Simulation summary

PdC8O2N2H10I2 (space group P-1); r2SCAN+rVV10 shifted to the HSE06 gap; refractive index at 589 nm (at 20° from a) 1.83; refractive index at 589 nm (at 46° from c) 1.92; refractive index at 589 nm (at 53° from b) 2.05